Fe5Co4 (I4/mmm); r²SCAN; net magnetic moment μ 2.38 Bohr magnetons per atom
DyNi2P2 (I4/mmm); GGA-PBEsol; lattice constant a 3.805 Å; cell parameter along the c axis 9.394 Å; crystal density 8.347 g/cm^3; average nearest-neighbor distance ⟨d_NN⟩ 2.384 Å; shortest interatomic distance 2.249 Å
ordered In0.25Ga0.75P0.5As0.5 (R3m), neutral Ga antisite on the P site (GaP) (site 3 of 4), calculated in a cell of 48 atoms; r²SCAN (remark: doubtful: the moment doesn't fit the electron count, so bands are partly filled on this k-mesh); total magnetization of the cell 1.749 μ_B; largest local spin magnetic moment μ_spin 0.226 μ_B
KGaPo2 (I4/mcm); HSE; computed energy gap 0.97 eV
TiTaNb2Co8 intermetallic (P-4m2); LDA; average DOS within approximately ±0.4 eV of the Fermi level 1.466 states/eV per atom
lead selenide (Pb3Se4) (C2/m); rVV10; crystal density 7.139 g/cm^3; average nearest-neighbor distance ⟨d_NN⟩ 2.904 Å; mean separation ⟨d⟩ between lead and its 6 closest neighbors 3.110 Å
CuAuSn8 (C222); r²SCAN; volume per atom 24.7 Å^3/atom
Y2CoZn intermetallic (Fm-3m), neutral Co antisite on the Zn site (CoZn), 32-atom cell, chemical potentials of the pure elements; PET-OMat-S (machine-learned potential); E_f 0.52 eV